Computed values

In3GaTe2Se2 (P3m1)
functional: PBE+D3(BJ)
elastic constant C44: 9.55 GPa

lithium aluminum disulfide (P3m1, trigonal)
functional: PET-MAD-S 1.6 (machine-learned potential)
elastic constant C44: 14.22 GPa